Simulation summary

According to r2SCAN molecular dynamics, the recoil ejection of P from the surface of bare (110)-oriented InP surface (kick 25° from the outward normal at a random open azimuth to the P atom, which has 3 P-In bonds to the surface and lies 0.01 Å below the highest atom, 1.47 nm² cell at 0 K) (remark: not checked against measurements) has an estimated outward kinetic energy of the ejected P atom after a recoil of 7.278 eV of 0.03 eV, an estimated outward kinetic energy of the ejected P atom after a recoil of 7.678 eV of 0.40 eV and an estimated outward kinetic energy of the ejected P atom after a recoil of 8.7 eV of 1.36 eV.